Formula & Case & Method & Result \\
\hline
gaseous C(OH)2⁻ & doublet, in loosely held pieces, anion of: dihydroxocarbon & ωB97X-D3(BJ) & shortest d(C–O) 1.232 Å \\
gaseous Hhfac & Hhfac: hexafluoroacetylacetone (enol), hfac: hexafluoroacetylacetonate & PBE0-D3(BJ) & r_min(C–O) 1.230 Å; maximum C-O bond length 1.30 Å; nearest-neighbour C–C distance 1.360 Å; maximum C-C bond length 1.54 Å; r(C–H) 1.08 Å; r(O–H) 1.00 Å \\